DFT results

## [Zn(HPO₄)(H₂O)₅] species in an aqueous medium, octahedral, singlet, ligand bound by 1 phosphoryl O, protonated at phosphoryl O; ligand, in any protonation state: phosphate
ωB97M-V/SMD//B3LYP-D4 with no outer waters results
Wiberg bond order from Zn to the ligand's phosphoryl O: 0.16
smallest Wiberg bond order among the Zn–OH2 bonds: 0.10
greatest Zn–O_w Wiberg index among the water ligands: 0.11